Within ωB97X-D3(BJ), gaseous dmae⁺ (singlet, rearranged, cation of: 2-dimethylaminoethoxyl radical) is found to have a Hirshfeld atomic charge of O of -0.18 e.